Calculated properties

Q: What does DD-RSH-CAM give for a substitutional potassium impurity at the boron site in Al7BN8 (No. 8) (an ordered alloy)?
A: The transition level above valence band (0/-1) is 1.79 eV and the transition level below conduction band (0/-1) is 4.10 eV.

Task: estimate the HISS result for a substitutional oxygen impurity in carbon (C) (No. 227) (net spin 0 μB at charge 0 and 1 μB at charge -1) (remark: the spin is unsure; may be a broken-symmetry spin state; such values missed their lab check).
Answer: emission width at 0 K (electron capture at charge 0) 0.26 eV and emission width at 0 K (hole capture at charge -1) 0.33 eV

Task: estimate the HSE06 result for a substitutional silicon impurity at the germanium site complexed with a substitutional yttrium impurity at the germanium site in α-quartz germania (charge 0, spin 1/2, about C1 symmetry, nucleus: Si with 4 O at 1.58 to 1.64 Å, part of the defect, 3.66 Å from the atom with the most spin) (remark: a lower, rearranged state exists; the isotropic part lacks core polarization).
Answer: principal ²⁹Si hyperfine value (smallest in size) -0.20 MHz, principal ²⁹Si hyperfine value (middle in size) 0.69 MHz and principal ²⁹Si hyperfine value (largest in size) 0.71 MHz

Task: estimate the HISS result for Sn on Zr's site in monoclinic ZrO2 (P21/c) (net spin 1 μB at charge +1 and 0 μB at charge 0) (remark: the host also self-traps holes; from an extrapolated curve; such barriers missed their lab check, and real ones can be far lower).
Answer: classical capture barrier from the configuration-coordinate curves (hole capture at charge 0) 0.06 eV and Marcus capture barrier (hole capture at charge 0) 0.06 eV

Q: What does r²SCAN+rVV10 give for AlN(0001), with three F for every four top Al atoms, after adsorbing 2.0 HF per nm² (1.00 nm² cell) (remark: a rebuilt layer, which a real surface needn't reach; from a provisional projection; the polar slab has an unscreened field)?
A: The mean ICOHP of the intact back bonds to Al before the modification (lifted surface N bonded to 2 H of the added atoms) is -5.59 eV and the mean ICOHP of the intact back bonds to Al after the modification (lifted surface N bonded to 2 H of the added atoms) is -5.06 eV.

Q: What does LAK ΔSCF on r²SCAN geometries give for a Ga atom (neighbours O at 1.86, 1.92, 1.94, 2.04, 2.10 and 2.21 Å; nearest metal Ga at 2.75 Å) in a-InGaO (In:Ga = 1:1) (defect-free, quenched sample 6) (remark: not checked against measurements; a learned potential made the glass)?
A: The core-level Ga 2p binding-energy shift (relative to its element's mean in the defect-free film) is -0.26 eV.

Q: What does HSE06 (partly with r²SCAN force constants) + T-matrix and Boltzmann transport give for Si on O's site in bixbyite In2O3 (Ia-3) (charge +4, Si relaxed off the site, like an interstitial beside a vacancy, no free-carrier scattering, 1e20 defects/cm³) (remark: the same calculation in r2SCAN missed its lab check on dopants that give free carriers; the defect's scattering is probably a little low)?
A: The lattice thermal conductivity at 300 K (with only the defect's force-constant change) is 6.44 W/(m K).

Q: What does r²SCAN+rVV10 give for m-Hf0.5Zr0.5O2 (space group P21/c) with substitutional Gd at 6.25% and Ti at 3.12% of cation sites plus charge-compensating vacancies at 1.56% of O sites (stress-free, one quasi-random Zr15Hf14Gd2TiO63 cell) (remark: not checked against measurements)?
A: The Hill bulk modulus is 178 GPa and the Hill shear modulus is 92 GPa.

Task: estimate the r²SCAN on HSE06 geometries result for a substitutional zirconium impurity at the hafnium site complexed with an oxygen vacancy defect in m-hafnia (charge +1, spin 1/2, on the O site with 3 Hf at a mean 2.08 Å, about C1 symmetry, nucleus: O with 3 Hf at 2.04 to 2.17 Å, 3.73 Å from the atom with the most spin) (remark: in a test radical the isotropic part was over 25% off the all-electron value).
Answer: isotropic ¹⁷O hyperfine coupling a -9.99 MHz and axial ¹⁷O hyperfine coupling b (A∥ = a + 2b) -1.95 MHz

Task: estimate the r²SCAN+rVV10//rev-vdW-DF2 result for SiH3SiHSiH3 adsorbed on Si-terminated IrSi(011) (axes b < a < c) precovered with 2.5 CH2CHCH2 per nm² (1.57 nm² cell) (remark: the same calculation in rev-vdW-DF2 missed its lab check on clean surfaces; the layer rearranges into a higher form than its reference, and a lower one may exist; an adsorbate has partly split).
Answer: formation energy (against SiH4(g) and H2(g)) -1.19 eV

Q: What does harmonic transition-state theory on r²SCAN+rVV10//rev-vdW-DF2 give for the CH3OH* → CH3* + OH* step on chd-precovered Ru(10-15) (1.2 chd nm⁻²) (1.69 nm² cell, chd: 1,3-cyclohexadiene) (remark: the same calculation in rev-vdW-DF2 missed its lab check on clean surfaces' barriers)?
A: The log10 of the forward rate constant in s⁻¹ (200 °C) is -1.9, the log10 of the forward rate constant in s⁻¹ (300 °C) is 0.8, the log10 of the forward rate constant in s⁻¹ (400 °C) is 2.8, the log10 of the backward rate constant in s⁻¹ (300 °C, per site at unit coverages) is -12.1 and the log10 of the reaction probability per collision from the gas (300 °C, if the layer doesn't block it) is -7.5.

Task: estimate the RPBE//rev-vdW-DF2 result for Si2H6(ads) → 2 SiH3(ads) on Ir(211) with 12.8 preadsorbed F atoms per nm² (1.09 nm² cell) (remark: not checked against measurements; the layer rearranges into a higher form than its reference, and a lower one may exist; a pose with a barely broken bond is lower; an adsorbed state may be short-lived; it may split as it lands).
Answer: reaction energy (each species adsorbed separately) -0.90 eV

Task: estimate the r²SCAN with HSE06 band edges result for a substitutional gold impurity at the barium site in rhombohedral BTO (in the growth that favours it most, with chemical potentials relative to the elements of 0 eV for Au and -5.79 eV for Ba) (remark: not checked against measurements).
Answer: formation energy with Fermi level at valence band top (charge +3) 0.38 eV, formation energy with Fermi level at valence band top (charge +2) 0.73 eV, formation energy with Fermi level at valence band top (charge +1) 1.10 eV, formation energy with Fermi level at valence band top (charge 0) 3.47 eV, formation energy with Fermi level at valence band top (charge -1) 4.92 eV and formation energy with Fermi level in mid gap 2.94 eV

Q: What does r²SCAN+rVV10 give for the reaction Si-O + H2 → Si-H + H-O of one molecule with one Si-O bond in non-crystalline Si4O5N2 (at one 1.63 Å bond picked as typical, with the attacked Si bonded to 2 O and 2 N, and the leaving O to 2 Si at an angle of 152° to the bond, in the product) (remark: a learned potential made the glass)?
A: The Bader charge of the attacked Si is 3.04 e, the Bader charge of the leaving O is -1.46 e, the Bader charge of the molecule's attacking H is -0.68 e and the Bader charge of the transferred H is 0.65 e.

Task: estimate the HSE06 result for a substitutional manganese impurity at the indium site in ZB indium phosphide (charge -1, spin 5/2, about Td symmetry, nucleus: Mn with 4 P at 2.48 Å, part of the defect and with the most spin) (remark: transition-metal guests' couplings missed their lab check; the orbital term is left out, and may be large).
Answer: isotropic ⁵⁵Mn hyperfine coupling a -78.5 MHz and axial ⁵⁵Mn hyperfine coupling b (A∥ = a + 2b) 0.00 MHz

Task: estimate the r2SCAN result for a substitutional nitrogen impurity at the oxygen site complexed with a lanthanum vacancy defect in A-type lanthana (charge +2, at a 4-fold site of O, C1 symmetry, atom: the defect's N, with 2 O and 1 La as neighbours).
Answer: on-site force constant (stiffest axis, with all other atoms held) 55.2 eV/Å², on-site force constant (middle axis, with all other atoms held) 47.2 eV/Å² and on-site force constant (softest axis, with all other atoms held) 1.66 eV/Å²

Q: What does RPBE//rev-vdW-DF2 give for the reaction Cu(hfac)(cod)* → Cu(hfac)* + cod* on Al-terminated θ-CuAl2(001) precovered with 1.6 CH3CH(CH2)CH3 per nm² (1.83 nm² cell, cod: 1,5-cyclooctadiene, hfac: hexafluoroacetylacetonate) (remark: the layer has a lower arrangement that the search missed; the saddle has no imaginary mode on a rigid slab; the surface itself rearranges; the layer rearranges into a lower form than its reference; the clean surface's value is doubtful; further bonds break past the saddle)?
A: The energy of the transition state less that on the clean surface, both relative to the gas is 0.61 eV.

Task: estimate the HSE06 result for a substitutional rhodium impurity at the zinc site in wurtzite zinc oxide (No. 186) (charge +2, spin 1/2, about Cs symmetry, nucleus: O with 1 Rh at 1.89 Å and 3 Zn at 2.06 to 2.11 Å, 1.89 Å from the atom with the most spin).
Answer: isotropic ¹⁷O hyperfine coupling a -8.24 MHz, axial ¹⁷O hyperfine coupling b (A∥ = a + 2b) -15.3 MHz, quadrupole coupling eQVzz/h of ¹⁷O -8.27 MHz, field-gradient asymmetry η 0.50, net spin on the atom (in its Voronoi cell) 0.075 electrons and net s spin on the atom (in its PAW sphere) 0.001 electrons

Task: estimate the B3LYP-D4/C-PCM with no outer waters result for [Co(NO3)3(H2O)3]⁻ in aqueous solution (octahedral, quartet, ligand bound by 3 O; ligand, in any protonation state: nitrate).
Answer: shortest bond length from Co to the ligand's O 2.123 Å, longest bond length from Co to the ligand's O 2.143 Å, shortest bond length from Co to water 2.107 Å and longest bond length from Co to water 2.121 Å

Q: What does optB88-vdW on rev-vdW-DF2 geometries give for an ordered monolayer of the sulfonic acid C6H6O3S (R-SO3H → RSO3* + ½ H2, R = phenyl) on bare (100) surface of TiN (4.48 molecules per nm², 2 per cell) (remark: not checked against measurements; noisy by about 0.05 eV)?
A: The work function of the uncoated surface is 3.19 eV.

Q: What does LAK on r²SCAN geometries give for an O atom (bonded to 1 In and 3 Zn at 1.92 to 2.28 Å) in a-InZnO (In:Zn = 1:2) (defect-free, quenched sample 5) (remark: such values missed their lab check; a learned potential made the glass)?
A: The quadrupole coupling C_Q of ¹⁷O is 4.00 MHz.

Q: What does r²SCAN+rVV10 give for antipolar o-ZrO2 (Pbca) with 6.25% of cation sites occupied by Ba and 12.5% by Nb (stress-free, one quasi-random Zr26Nb4Ba2O64 cell) (remark: not checked against measurements)?
A: The shortest edge of the pseudocubic cell is 5.060 Å, the middle edge of the pseudocubic cell is 5.116 Å and the longest edge of the pseudocubic cell is 5.291 Å.

Q: What does harmonic transition-state theory on optB88-vdW//rev-vdW-DF2 give for SiH3CH3* → SiH2CH3* + H* on Cl-precovered Ni/Si-terminated NiSi(111) (6.9 Cl/nm²) (1.16 nm² cell) (remark: the same calculation in rev-vdW-DF2 missed its lab check on clean surfaces' barriers; the layer rearranges into a higher form than its reference, and a lower one may exist; the saddle has no imaginary mode on a rigid slab; the surface itself rearranges)?
A: The log10 of the backward rate constant in s⁻¹ (300 °C, per site at unit coverages) is 6.7.

Task: estimate the r²SCAN+rVV10//rev-vdW-DF2 result for the reaction cyclo[C(CHCH2)CHCHCHCH]* → cyclo[C(CCH2)CHCHCHCH]* + H* on Ni-terminated δ-Ni2Si(100) (axes b < a < c) precovered with 15.3 Si per nm² (1.05 nm² cell) (remark: not checked against measurements; the surface itself rearranges).
Answer: reaction energy (each species adsorbed separately) 0.33 eV